Simulation summary

Compound & Space group & System & Method & Result \\
\hline
Mg7Zn2Al2 & #12 & (100) surface, slab thickness = 10.6 Å & r2SCAN meta-GGA & ⟨dNN⟩ 2.753 Å; film thickness (nucleus to nucleus) 9.391 Å; closest atom–atom distance 2.649 Å \\
Hf5Te4 & I4/m & Ba substituting for Hf (12-fold site), 1 in 15 & HSE06 hybrid DFT & substitution energy E_sub 3.3 eV \\